Simulation summary

crystal & theory & remark & Eth (thermochemical, 0 K) [eV] \\
\hline
gas-phase dissociative ionization e⁻ + GeH2Et2 → GeHEt2⁺ + H + 2 e⁻ & PBE0-D3(BJ)//ωB97X-D3(BJ) & not checked against measurements & 10.00 \\
dissociative electron ionisation of an isolated SiH(OH) molecule giving neutral Si(OH), H⁺ and 2 outgoing electrons & CCSD(T)//ωB97X-D3(BJ) & not checked against measurements & 16.75 \\
gas-phase ion-pair formation e⁻ + TaCl3(OMe) → TaCl3⁻ + OCH3⁺ (rearranged) + e⁻ & ωB97M-V//ωB97X-D3(BJ) & not checked against measurements; a ground state's spin is unsure & 10.30 \\
electron-induced heterolytic cleavage WOCl4 → WOCl3⁺ + Cl⁻ in the gas phase & r2SCAN-D4//ωB97X-D3(BJ) & not checked against measurements & 7.39 \\
the gas-phase ion-pair formation e⁻ + InH3(SMe2) → InH3⁻ + Me2S⁺ + e⁻ & r2SCAN-D4//ωB97X-D3(BJ) & not checked against measurements & 8.42 \\
gas-phase ion-pair formation e⁻ + SnH3(NHtBu) → SnH3⁻ + NHtBu⁺ (rearranged) + e⁻ & PBE0-D3(BJ)//ωB97X-D3(BJ) & not checked against measurements & 5.86 \\
gas-phase electron-impact dissociative ionization CdH + e⁻ → H⁺ + Cd + 2e⁻ & CCSD(T)//ωB97X-D3(BJ) & not checked against measurements & 14.26 \\
electron-induced heterolytic cleavage NBr3 → NBr2⁺ + Br⁻ in the gas phase & PBE0-D3(BJ)//ωB97X-D3(BJ) & not checked against measurements & 7.44 \\
the gas-phase dissociative electron attachment e⁻ + RuCl(OH) → Ru(OH) + Cl⁻ & CCSD(T)//ωB97X-D3(BJ) & not checked against measurements & 0.79 \\
gas-phase dissociative electron attachment e⁻ + SiMe2(OEt)2 → SiMe2(OEt)⁻ + OEt & B2GP-PLYP-D3(BJ)//ωB97X-D3(BJ) & not checked against measurements; a structure keeps a stray imaginary mode & 4.29 \\
the gas-phase dissociative ionization e⁻ + TiCpF → TiF + Cp⁺ + 2 e⁻ & r2SCAN-D4//ωB97X-D3(BJ) & not checked against measurements & 12.48 \\
gas-phase dissociative electron attachment e⁻ + IrCp(CO)(SMe2) → Ir(CO)(SMe2) + Cp⁻ & B2GP-PLYP-D3(BJ)//ωB97X-D3(BJ) & not checked against measurements & 1.98 \\